When Zr6NiSe2 (P-62m) is calculated with r²SCAN, the DOS(E<sub>F</sub>) is 0.49 per eV per atom.
We ran r²SCAN on Rb (Fddd) and found that its DOS(E<sub>F</sub>) is 0.89 per eV per atom.
When NiPdPt4 (P4/mmm) is calculated with r²SCAN, the DOS(E<sub>F</sub>) is 1.08 per eV per atom.
We ran r²SCAN on Co<sub>4</sub>PdRh (#216) and found that its DOS(E<sub>F</sub>) is 0.91 per eV per atom.
When Ca10Sn6F (I-42m) is calculated with r²SCAN, the DOS(E<sub>F</sub>) is 0.67 per eV per atom.
When Al<sub>3</sub>GeSc<sub>4</sub> (#25) is calculated with r²SCAN, the DOS(E<sub>F</sub>) is 0.76 per eV per atom.
We ran r²SCAN on InRh<sub>2</sub>SnSr (#129) and found that its DOS(E<sub>F</sub>) is 0.45 per eV per atom.
We ran r²SCAN on AgAlCu<sub>2</sub> (#59) and found that its DOS(E<sub>F</sub>) is 0.31 per eV per atom.
We ran r²SCAN on Ag<sub>4</sub>Al<sub>3</sub> (#8) and found that its DOS(E<sub>F</sub>) is 0.32 per eV per atom.
When SrPdPt2Ga4 (R-3m) is calculated with r²SCAN, the DOS(E<sub>F</sub>) is 0.28 per eV per atom.
We ran r²SCAN on face-centered cubic Gd and found that its DOS(E<sub>F</sub>) is 0.96 per eV per atom.
We ran r2SCAN+rVV10 on TbPo (Fm-3m) and found that its DOS(E<sub>F</sub>) is 0.63 per eV per atom.
We ran r²SCAN on Hf4IrSi (P4/mcc) and found that its DOS(E<sub>F</sub>) is 1.09 per eV per atom.
We ran r²SCAN on AlMnZr (#38) and found that its DOS(E<sub>F</sub>) is 0.56 per eV per atom.
When Mo<sub>3</sub>TiV<sub>4</sub> (#123) is calculated with r²SCAN, the DOS(E<sub>F</sub>) is 0.96 per eV per atom.
When Ge<sub>8</sub>RhSc<sub>4</sub> (#25) is calculated with r²SCAN, the DOS(E<sub>F</sub>) is 0.37 per eV per atom.
We ran r²SCAN on VNi9Sb2 (P4/mmm) and found that its DOS(E<sub>F</sub>) is 0.59 per eV per atom.
When Ca<sub>2</sub>NiRuSi<sub>2</sub> (#115) is calculated with r²SCAN, the DOS(E<sub>F</sub>) is 0.55 per eV per atom.
We ran r²SCAN on Ni3RhSe4 (P-43m) and found that its DOS(E<sub>F</sub>) is 0.75 per eV per atom.
When Bi<sub>2</sub>Pd<sub>2</sub>Te (#36) is calculated with r²SCAN, the DOS(E<sub>F</sub>) is 0.39 per eV per atom.
We ran r²SCAN on Zr3OsCu (Cmcm) and found that its DOS(E<sub>F</sub>) is 0.80 per eV per atom.
We ran r²SCAN on Ge<sub>3</sub>Sc<sub>2</sub>Y<sub>3</sub> (#193) and found that its DOS(E<sub>F</sub>) is 0.48 per eV per atom.
When S<sub>5</sub>Se<sub>2</sub>Y<sub>5</sub> (#12) is calculated with r²SCAN, the DOS(E<sub>F</sub>) is 0.12 per eV per atom.
We ran r²SCAN on Au<sub>2</sub>Co<sub>3</sub>La<sub>8</sub> (#12) and found that its DOS(E<sub>F</sub>) is 0.94 per eV per atom.